Simulation summary

We ran LAK with a full core hole on r2SCAN geometries on an O atom (neighbours Ga at 1.86 Å (which has 4 O), Zn at 2.02 Å (3 O), Zn at 2.03 Å (5 O), Zn at 2.15 Å (4 O); 2.67 Å from the defect) at an O vacancy (charge 0; the missing O was bonded to 1 Ga and 3 Zn; nearest metals Zn at 1.5 Å, Ga at 1.7 Å, Zn at 2.2 Å, Zn at 2.2 Å and Zn at 3.3 Å) in amorphous gallium-zinc oxide (1:2 Ga:Zn) (broadened by 1 eV, energy scale aligned to the experimental peak of ZnO) (remark: such values missed their lab check; a learned potential made the glass) and found that its O K-edge onset energy (σ = 0.25 Mb) is 531.70 eV, its center of gravity of the O K-edge absorption from 528 to 548 eV is 538.59 eV, its O K-edge XANES peak energy (peak 1 of 2) is 535.5 eV and its O K-edge XAS peak position (peak 2 of 2) is 537.8 eV.

We ran r2SCAN with half a core hole on an O atom (neighbours In at 2.16 Å (which has 5 O), In at 2.21 Å (6 O), In at 2.22 Å (6 O), In at 2.31 Å (5 O)) in amorphous indium-gallium oxide (2:1 In:Ga) (undefected host, quenched structure no. 3, broadening width 1 eV, energies corrected to reproduce the experimental peak in ZnO) (remark: such values missed their lab check; a learned potential made the glass) and found that its O K-edge onset energy (σ = 0.25 Mb) is 531.49 eV, its center of gravity of the O K-edge absorption from 528 to 548 eV is 538.14 eV, its O K-edge XANES peak energy (peak 1 of 3) is 533.2 eV, its O K-edge XAS peak position (peak 2 of 3) is 538.4 eV and its energy position of peak 3 of 3 in the O K-edge absorption spectrum is 546.2 eV.

We ran r2SCAN with a full core hole on an O atom (of a hydroxyl; neighbours Ga at 1.86 Å (which has 4 O), Zn at 2.00 Å (4 O); H at 0.975 Å; 0.97 Å from the defect) at interstitial H (charge +1; as a hydroxyl; nearest metals Ga at 2.4 Å, Zn at 2.4 Å, Ga at 2.9 Å, Zn at 3.0 Å and In at 3.3 Å) in In-Ga-Zn oxide (amorphous, 2:1:2 metal atomic ratio) (broadened by 1 eV, energy scale aligned to the experimental peak of ZnO) (remark: such values missed their lab check; a learned potential made the glass) and found that its O K-edge onset energy (σ = 0.25 Mb) is 533.92 eV, its center of gravity of the O K-edge absorption from 528 to 548 eV is 539.55 eV, its O K-edge XANES peak energy (peak 1 of 3) is 536.9 eV, its O K-edge XAS peak position (peak 2 of 3) is 543.0 eV and its energy position of peak 3 of 3 in the O K-edge absorption spectrum is 545.9 eV.

When an O atom (neighbours Ga at 1.80 Å (which has 4 O), Ga at 1.88 Å (5 O), Ga at 1.96 Å (6 O)) in In-Ga-Zn oxide (amorphous, 3:2:1 metal atomic ratio) (undefected host, quenched structure no. 2, broadening width 1 eV, energies corrected to reproduce the experimental peak in ZnO) is calculated with r2SCAN with a full core hole (remark: such values missed their lab check; a learned potential made the glass), the O K-edge onset energy (σ = 0.25 Mb) is 532.85 eV, the center of gravity of the O K-edge absorption from 528 to 548 eV is 538.95 eV, the O K-edge XANES peak energy (peak 1 of 3) is 535.9 eV, the O K-edge XAS peak position (peak 2 of 3) is 537.9 eV and the energy position of peak 3 of 3 in the O K-edge absorption spectrum is 541.4 eV.